Calculated properties

Calculations on Ba4SeSI2 (P2/m, No. 10) with r2SCAN+rVV10 yield a calculated Eg of 0.00 eV.